According to r2SCAN, SrYIn6 (P4/mmm) has a C_abs/V of a small sphere in water (400–700 nm) of 14 μm²/μm³ and a C_abs/V of a small sphere in water (700–1350 nm) of 2.6 μm²/μm³.
At the r2SCAN level, CaCu₃Rh₄O₁₂ (Im3̄) shows a C_abs/V of a small sphere in water (400–700 nm) of 12 μm²/μm³ and a C_abs/V of a small sphere in water (700–1350 nm) of 5.7 μm²/μm³.
According to r2SCAN, MoNiIr (P21/m) has a C_abs/V of a small sphere in water (400–700 nm) of 7.3 μm²/μm³ and a C_abs/V of a small sphere in water (700–1350 nm) of 2.7 μm²/μm³.
At the r2SCAN level, Ca₃In₂Ga (P3̄m1) shows a C_abs/V of a small sphere in water (400–700 nm) of 24 μm²/μm³ and a C_abs/V of a small sphere in water (700–1350 nm) of 5.8 μm²/μm³.
At the r2SCAN level, Ni₂PdSe₄ (P1̄) shows a C_abs/V of a small sphere in water (400–700 nm) of 25 μm²/μm³ and a C_abs/V of a small sphere in water (700–1350 nm) of 5.3 μm²/μm³.
According to r2SCAN, TaFe₄Al (F4̄3m) has a C_abs/V of a small sphere in water (400–700 nm) of 12 μm²/μm³ and a C_abs/V of a small sphere in water (700–1350 nm) of 3.8 μm²/μm³.
According to r2SCAN, Hf₃AuN (Cmcm) has a C_abs/V of a small sphere in water (400–700 nm) of 17 μm²/μm³ and a C_abs/V of a small sphere in water (700–1350 nm) of 5.9 μm²/μm³.
According to r2SCAN, Ni₈SiP₂ (Immm) has a C_abs/V of a small sphere in water (400–700 nm) of 20 μm²/μm³ and a C_abs/V of a small sphere in water (700–1350 nm) of 4.2 μm²/μm³.